HSE06-D3(BJ)//r2SCAN+rVV10 gives a neutral S atom on C's site in (111) diamond surface with H coverage (A = 0.88 nm² per surface cell) (remark: r2SCAN+rVV10 missed its lab check; a carrier lies partly on the slab's underside; includes a rearrangement of the surface; its electronic state is in doubt) a layer-8-to-layer-2 segregation energy, negative if favored of -4.29 eV.